Calculated properties

Within DFT-r2SCAN, a (10-12)-oriented ordered Hf0.5Ti1.5C surface (P-3m1, #164) is found to have a surface formation energy of 2.09 J m⁻².
Within r²SCAN+rVV10, a (100)-oriented Ruddlesden-Popper Ba2PbO4 surface is found to have a surface formation energy of 0.95 J m⁻².
a (10-11)-oriented CeNi4Zn surface (P-6m2, #187) was studied in DFT-r2SCAN, where its surface formation energy equals 1.73 J m⁻².
Within DFT-PBEsol, the (111) surface of Hf2Al (I4/mcm) is found to have a surface formation energy of 2.07 J m⁻².
Within DFT-r2SCAN, a (121)-oriented olivine-type Mg2SiS4 surface is found to have a surface formation energy of 0.56 J m⁻².
Within DFT-r2SCAN, a (213)-oriented MgBeSn2P4 surface (I-4, #82) (remark: may be polar) is found to have a surface formation energy of 0.94 J m⁻².
a (010)-oriented V2SiO5 surface (P-1, #2) was studied in DFT-r2SCAN, where its surface formation energy equals 1.12 J m⁻².
Within DFT-r2SCAN, a (001)-oriented Pd6Pt3Ga surface (P2_1/m, #11) is found to have a surface formation energy of 1.77 J m⁻².
a (100)-oriented BaLaMgRuO6 surface (I-4, #82) was studied in DFT-r2SCAN, where its surface formation energy equals 1.25 J m⁻².
The (001) surface of monoclinic WO3 (P21/c) was studied in r²SCAN+rVV10, where its surface formation energy equals 0.64 J m⁻².
a (211)-oriented Ti6Ni16Si7 surface (Fm-3m, #225) (spin-paired calculation) was studied in DFT-r2SCAN, where its surface formation energy equals 2.57 J m⁻².
Within DFT-r2SCAN, a (001)-oriented Ta3W13 surface (Amm2, #38) is found to have a surface formation energy of 3.40 J m⁻².